{"formula": "Co6Ge", "sg": "C2/m", "xc": "r2SCAN", "magnetic moment [Bohr magnetons per atom]": 1.5}
{"formula": "GdScB4", "sg": "P6/mmm", "xc": "r2SCAN", "magnetic moment [Bohr magnetons per atom]": 1.2}